Calculated properties

According to DFT (r2SCAN), NaSiBO<sub>4</sub> (P6<sub>3</sub>) has a total magnetic moment per atom of 0.00 μB per atom. According to r²SCAN+rVV10, BaSe<sub>2</sub> (barium diselenide) (C2/c) has a formation energy from the elements of -1.63 eV per atom. At the r²SCAN+rVV10 level, Li5Pd8Bi3 (Pm-3m) shows a total magnetic moment per atom of 0.00 μB per atom. According to hybrid DFT (HSE06), ZnAc<sub>2</sub>O<sub>4</sub> (I4/mmm) has a calculated E<sub>g</sub> of 1.79 eV. According to r²SCAN+rVV10, trigonal LiIrSe2 (P-3m1) has an atomic volume of 17.8 Å3/atom. At the r²SCAN+rVV10 level, ThSnSb<sub>3</sub> (P4/nmm) shows a formation energy from the elements of -0.52 eV per atom. At the DFT (r2SCAN) level, ZrO2: monoclinic ZrO2 with 2 Al and 1 O added, and 2 Zr removed, in charge state −1, structure eb7a87 shows a net change in energy since the start of -1.04 eV. At the DFT code (r²SCAN) level, BP with Ge impurities at 10^18.5 cm⁻³, grown at 1100 °C under conditions corresponding to 1 on a scale from anion-poor (0) to anion-rich (1) shows a log₁₀ of the free-hole density n<sub>h</sub> in cm⁻³ of 17.61, a log10 of the compensating charge concentration in cm⁻³ of 18.01, a log₁₀ of the solute saturation concentration in cm⁻³ of 15.91 and a supersaturation (μ − μ<sub>sat</sub>) of 0.712 eV. According to DFT (LDA), VCr<sub>4</sub>Ge<sub>3</sub> (I4/mcm) has a total magnetic moment per atom of 0.00 μB per atom. According to r²SCAN+rVV10, SbTe3 (C2) has a D<sub>calc</sub> of 6.42 g/cm³, an E<sub>hull</sub> (compound itself excluded from the hull) of 29 meV/atom and a crystal binding energy relative to isolated atoms of 2.60 eV per atom. According to DFT (r2SCAN), the (0001) face of TlHf<sub>2</sub>TiS<sub>6</sub> (P-62m) (a different cut) has a work function φ of 2.92 eV. According to DFT (r2SCAN), cubic perovskite SrTaO<sub>3</sub> (Pm-3m) has a total magnetic moment per atom of 0.00 μB per atom. At the VASP (PBEsol with hybrid band edges) level, GaAs, doped with 10^18.33 cm⁻³ Be, grown at 500 °C with anion share 0.5 shows a log₁₀ of the free-hole density n<sub>h</sub> in cm⁻³ of 18.33, an acceptor ionisation energy of 0.0202 eV, a log10 of the compensating charge concentration in cm⁻³ of 12.67 and a supersaturation (μ − μ<sub>sat</sub>) of -0.290 eV. At the DFT (r2SCAN) level, CsCl-type LuIr shows a formation energy from the elements of -1.01 eV per atom. Experiment gives it a formation enthalpy of -171 kJ/mol, or -0.886 eV/atom (298 K, high temperature calorimetry). According to DFT (r2SCAN), IrTe2 (P-3m1) has a density of states at the Fermi level of 0.603 per eV per atom. At the r²SCAN+rVV10 level, the (011) face of MgH<sub>2</sub>F<sub>4</sub> (Pnnm) shows a surface energy of 0.45 J/m². At the DFT (r2SCAN) level, NiOsIr2 (I-4m2) shows a D<sub>calc</sub> of 19.69 g/cm³, an E<sub>hull</sub> (compound itself excluded from the hull) of 112 meV/atom, a crystal binding energy relative to isolated atoms of 6.66 eV per atom and a density of states at the Fermi level of 1.08 per eV per atom. At the DFT (r2SCAN) level, MnP-type tungsten monophosphide (Pnma) (non-spin-polarized) shows a D<sub>calc</sub> of 12.27 g/cm³, a crystal binding energy relative to isolated atoms of 6.07 eV per atom and a density of states at the Fermi level of 0.37 per eV per atom. When WP (Pnma) is measured, the density is 12.4 g/cm³. At the r²SCAN+rVV10 level, the (100) face of BaNiN (P4<sub>2</sub>/mmc) (a different cut) shows a surface energy of 1.21 J/m². According to DFT (r2SCAN), MgAlSi (Pnma) has a formation energy from the elements of -0.02 eV per atom. According to DFT (r2SCAN), ZnSO<sub>4</sub> (anhydrous zinc sulfate) (Pnma) has a formation energy from the elements of -1.57 eV per atom. Experimentally, it has a formation enthalpy of -980 kJ/mol, or -1.69 eV/atom (orthorhombic). According to BEEF-vdW against the same mixture, ScTe5 (Cmcm) (compare: mixture) has an E(compound) − E(competing-phase mixture) in BEEF-vdW of 45 meV/atom. At the hybrid DFT (HSE06) level, Cs<sub>2</sub>Cd<sub>2</sub>O<sub>3</sub> (C2/m) shows a calculated E<sub>g</sub> of 2.37 eV. At the DFT (PBE) level, SrPtCd (Pnma) shows a calculated E<sub>g</sub> of 0.00 eV.